At the HSE06 level, S-for-Se substitution in suspended single-layer GeSe with puckered (phosphorene-like) structure (remark: the defect holds the carrier little better than the perfect sheet does; the same atoms are lower as another defect; an unsure charge correction; such values missed their lab check) shows a transition level ε(0/2-) measured from the VBM of 2.22 eV, a transition level ε(0/2-) measured down from the CBM of -0.31 eV and an ε(0/-2) vs. vacuum of -2.89 eV.
According to HSE06, a substitutional Sb dopant neighboring C in an interstitial position in diamond cubic Si [Fd-3m] (lowest formation energy configuration for each q) has a transition level ε(+/0) measured from the VBM of 0.65 eV, a pressure coefficient of the (+1/0) charge transition level with respect to the valence band edge of -12 meV/GPa and a pressure coefficient of EC − ε(+1/0) of -6 meV/GPa.
At the HSE06 level, a substitutional As dopant neighboring a substitutional As dopant in Ge-I (lowest formation energy configuration for each q) (remark: the pair may not be bound) shows a transition level ε(+/0) measured from the VBM of 0.45 eV, a pressure coefficient of the (+1/0) charge transition level with respect to the valence band edge of -13 meV/GPa and a pressure coefficient of EC − ε(+1/0) of 64 meV/GPa.
According to G0W0 from r²SCAN + r²SCAN relaxation energies, interstitial Ag in HfZrO4 [P-1] (an ordered alloy) (remark: a lower state may be missing; less sure for a partly filled d or f shell; the carriers may be the host's own; an unsure finite-size correction; the host's gap may be too narrow; not converged with the cell's size; not checked against measurements) has a transition level ε(3+/2+) measured from the VBM of 1.11 eV.
At the r²SCAN level, Ir replacing Ga in ZB GaAs (lowest formation energy configuration for each q) (remark: the spin is unsure) shows a transition level ε(0/-) measured from the VBM of 0.69 eV, a pressure coefficient of the (0/-1) charge transition level with respect to the valence band edge of 8 meV/GPa and a pressure coefficient of EC − ε(0/-1) of 103 meV/GPa.
At the DD-RSH-CAM level, K replacing B in c-BN (remark: not converged with the cell's size) shows a transition level ε(-/2-) measured from the VBM of 3.65 eV and a transition level ε(-/2-) measured down from the CBM of 2.89 eV.
According to dielectric-dependent range-separated hybrid r²SCAN, N adatom on freestanding monolayer 1T-SnSe₂ (remark: the defect holds the carrier little better than the perfect sheet does; the same atoms are lower as another defect; a charge is only barely stable; such values missed their lab check) has a transition level ε(2+/+) measured from the VBM of 0.30 eV, a transition level ε(2+/+) measured down from the CBM of 2.06 eV and an ε(+2/+1) vs. vacuum of -6.75 eV.
According to HSE06, Mo replacing Ge in ordered GeSe₀.₂₅S₀.₇₅ [P-1] (ordered compound, not a random alloy, Wyckoff site 2i, 3 × S at d_avg = 2.44 Å) (remark: a charge may not be stable; less sure for a partly filled d or f shell) has a transition level ε(0/-) measured from the VBM of 1.17 eV, a transition level ε(0/-) measured down from the CBM of 0.47 eV, a transition level ε(-/2-) measured from the VBM of 1.38 eV and a transition level ε(-/2-) measured down from the CBM of 0.26 eV.
At the DD-r²SCAN level, B replacing C neighboring Ge replacing Si in 4H-SiC (lowest formation energy configuration for each q) (remark: the spin is unsure; not checked against measurements) shows a transition level ε(+/0) measured from the VBM of 0.33 eV, a pressure coefficient of the (+1/0) charge transition level with respect to the valence band edge of 1 meV/GPa and a pressure coefficient of EC − ε(+1/0) of 2 meV/GPa.
At the HSE06 level, Mg on Si's site next to interstitial H in beta-Si3N4 [P63/m] (net spin 1 μB at charge -2 and 0 μB at charge -3) (remark: one charge is never the lowest (negative U); it has rearranged away from the named sites; the pair isn't bound at some charges) shows a transition level ε(2-/3-) measured from the VBM of 3.57 eV and a transition level ε(2-/3-) measured down from the CBM of 2.20 eV.
At the DD-PBE0 on r²SCAN geometries level, a single interstitial Rh atom in a-ZrSiO₄ (ensemble mean over amorphous models, lowest-energy site in each) (remark: not checked against measurements; a learned potential made the glass) shows a transition level ε(3+/2+) measured from the VBM of 2.52 eV, a transition level ε(2+/+) measured from the VBM of 3.27 eV, a transition level ε(+/0) measured from the VBM of 4.38 eV and a transition level ε(0/-) measured from the VBM of 4.92 eV.
According to r²SCAN, Al on Ge's site next to Al on Ge's site in alpha-quartz GeO2 [P3121] (in its lowest form at each charge) (remark: the pair may not be bound; not checked against measurements) has a transition level ε(-/2-) measured from the VBM of 2.22 eV, a pressure coefficient of the (-1/-2) charge transition level with respect to the valence band edge of -28 meV/GPa and a pressure coefficient of EC − ε(-1/-2) of 69 meV/GPa.
At the r²SCAN+rVV10 with HSE06 band edges level, N in an interstitial position in ordered Ga₀.₅Al₀.₅Sb [P-4m2] (ordered phase of the alloy) (remark: a lower state may be missing; spin-orbit coupling matters here, and is left out) shows a transition level ε(0/-) measured from the VBM of 0.63 eV and a transition level ε(0/-) measured down from the CBM of 0.46 eV.
According to r²SCAN, Mo replacing Zr in m-ZrO₂ (lowest formation energy configuration for each q) (remark: not checked against measurements) has a transition level ε(+/0) measured from the VBM of 2.11 eV, a pressure coefficient of the (+1/0) charge transition level with respect to the valence band edge of 12 meV/GPa and a pressure coefficient of EC − ε(+1/0) of -11 meV/GPa.
At the G0W0 from r²SCAN + r²SCAN+rVV10 relaxation energies level, Au replacing Bi in rhombohedral Bi₂Se₃ (remark: spin-orbit coupling matters here, and is left out; less sure for a partly filled d or f shell; not converged with the cell's size; not checked against measurements) shows a transition level ε(0/2-) measured from the VBM of 0.20 eV.
At the DD-r²SCAN level, Ga replacing Si neighboring Zr replacing Si in α-quartz SiO₂ (total magnetization (μB): 1 for q = 0, 0 for q = -1) (remark: the pair isn't bound at some charges) shows a transition level ε(0/-) measured from the VBM of 3.46 eV and a transition level ε(0/-) measured down from the CBM of 7.12 eV.
According to HSEsol, Ga replacing Mg neighboring a Mg vacancy defect in periclase (MgO) (lowest formation energy configuration for each q) (remark: not checked against measurements) has a transition level ε(0/-) measured from the VBM of 0.68 eV, a pressure coefficient of the (0/-1) charge transition level with respect to the valence band edge of 5 meV/GPa and a pressure coefficient of EC − ε(0/-1) of 58 meV/GPa.
According to rev-vdW-DF2, an adatom of Ge on free-standing monolayer 2H-MoSe2 (remark: such values missed their lab check) has a transition level ε(2+/+) measured from the VBM of -0.05 eV, a transition level ε(2+/+) measured down from the CBM of 1.54 eV, an ε(+2/+1) vs. vacuum of -5.58 eV, a transition level ε(+/0) measured from the VBM of 0.60 eV, a transition level ε(+/0) measured down from the CBM of 0.89 eV and an ε(+1/0) vs. vacuum of -4.93 eV.
At the r²SCAN level, C replacing O neighboring Zr replacing Al in alpha-Al₂O₃ [R-3c] (lowest formation energy configuration for each q) (remark: not checked against measurements) shows a transition level ε(+/0) measured from the VBM of 1.99 eV, a pressure coefficient of the (+1/0) charge transition level with respect to the valence band edge of 2 meV/GPa and a pressure coefficient of EC − ε(+1/0) of 48 meV/GPa.
According to HSE06 on r²SCAN geometries, a single interstitial Fe atom in a-Si₃N₄ (ensemble mean over amorphous models, lowest-energy site in each) (remark: not checked against measurements; a learned potential made the glass; the guest binds to a flaw of the glass in some cells; charge or spin leaves the guest in some cells; an electronic state is unsure; this method may prefer other sites) has a transition level ε(+/0) measured from the VBM of 2.18 eV.
According to DD-RSH-CAM, Ni in an interstitial position in ordered In₀.₂₅Al₀.₇₅P [P-43m] (ordered phase of the alloy) (remark: a lower state may be missing; less sure for a partly filled d or f shell; this method missed its lab check) has a transition level ε(2+/+) measured from the VBM of 0.84 eV and a transition level ε(2+/+) measured down from the CBM of 1.71 eV.
At the dielectric-dependent range-separated hybrid r²SCAN level, a single Re atom adsorbed on a suspended 2H-WSe₂ monolayer (remark: the same atoms are lower as another defect; such values missed their lab check) shows a transition level ε(+/0) measured from the VBM of 0.72 eV, a transition level ε(+/0) measured down from the CBM of 1.85 eV, an ε(+1/0) vs. vacuum of -5.04 eV, a transition level ε(0/-) measured from the VBM of 1.53 eV, a transition level ε(0/-) measured down from the CBM of 1.04 eV and an ε(0/-1) vs. vacuum of -4.23 eV.
At the DD-RSH-CAM level, Sr replacing B in c-BAs (remark: this method missed its lab check) shows a transition level ε(0/-) measured from the VBM of 0.91 eV and a transition level ε(0/-) measured down from the CBM of 0.88 eV.
At the HSE06 level, Sr replacing Al in ordered In₀.₇₅Al₀.₂₅As [P-43m] (ordered phase of the alloy) (remark: spin-orbit coupling matters here, and is left out; not checked against measurements) shows a transition level ε(0/-) measured from the VBM of 0.30 eV and a transition level ε(0/-) measured down from the CBM of 0.74 eV.
At the r²SCAN level, Ca replacing Hf neighboring W replacing Hf in monoclinic HfO₂ (lowest formation energy configuration for each q) (remark: not checked against measurements) shows a transition level ε(-/2-) measured from the VBM of 3.30 eV, a pressure coefficient of the (-1/-2) charge transition level with respect to the valence band edge of 26 meV/GPa and a pressure coefficient of EC − ε(-1/-2) of -20 meV/GPa.
At the DD-PBE0 on r²SCAN geometries level, an interstitial Co atom in a-SiOₓ (x = 1.5) (ensemble mean over amorphous models, lowest-energy site in each) (remark: not checked against measurements; the glass is a bond-switching model; an electronic state is unsure) shows a transition level ε(0/-) measured from the VBM of 4.10 eV.
At the r²SCAN level, Pd replacing Cd in sphalerite-type CdTe (total magnetization (μB): 3 for q = +1, 2 for q = 0) (remark: this method missed its lab check) shows a transition level ε(+/0) measured from the VBM of 0.12 eV and a transition level ε(+/0) measured down from the CBM of 1.06 eV.
According to DD-RSH-CAM, Ta in an interstitial position in ordered Mg₀.₅Zn₀.₅O [Pmc2₁] (ordered phase of the alloy) (remark: a lower state may be missing; spin-orbit coupling matters here, and is left out; less sure for a partly filled d or f shell; the host's gap may be too wide; the guest may have taken a host atom's site; this method missed its lab check) has a transition level ε(3+/+) measured from the VBM of 4.80 eV and a transition level ε(3+/+) measured down from the CBM of 0.93 eV.
At the HSE06 level, C in an interstitial position in Bi₃SbTe₆ [R-3m] (ordered phase of the alloy) (remark: a lower state may be missing; spin-orbit coupling matters here, and is left out; a charge may not be stable; this method missed its lab check) shows a transition level ε(4+/+) measured from the VBM of 0.23 eV and a transition level ε(4+/+) measured down from the CBM of 0.49 eV.
At the HSE06 level, Ni_ads on free-standing monolayer puckered SnS (remark: the same atoms are lower as another defect; an unsure charge correction; such values missed their lab check) shows a transition level ε(-/2-) measured from the VBM of 2.02 eV, a transition level ε(-/2-) measured down from the CBM of 0.21 eV and an ε(-1/-2) vs. vacuum of -3.19 eV.
According to DD-RSH-CAM, Cd replacing Mg in Al₂MgO₄ spinel (remark: the host's gap may be too wide) has a transition level ε(+/0) measured from the VBM of 1.50 eV, a transition level ε(+/0) measured down from the CBM of 7.74 eV, a transition level ε(0/-) measured from the VBM of 9.05 eV and a transition level ε(0/-) measured down from the CBM of 0.19 eV.
At the DD-RSH-CAM level, Ti in an interstitial position in GaInZnO₄ [R3m] (remark: a lower state may be missing; a less sure level; less sure for a partly filled d or f shell; the host's gap may be too wide; the guest may have taken a host atom's site; this method missed its lab check) shows a transition level ε(4+/3+) measured from the VBM of 3.27 eV.